Computed values

hybrid DFT (HSE06) run on RuCo2Cu4Au2 (Immm) (remark: doubtful: it includes the strain energy of another functional's geometry) finished: formation energy referenced to the I4/mmm phases of RuCu4Au4 and RuCo4Cu4 = -38.92 meV atom⁻¹